Simulation summary

rhombohedral Mg16MnSn15O48 (space group R3, No. 146) by r2SCANh => formation energy -2.31 eV/atom
tetragonal silver aluminum telluride (space group I-42d, No. 122) by HSE06+D3 => formation energy -0.39 eV/atom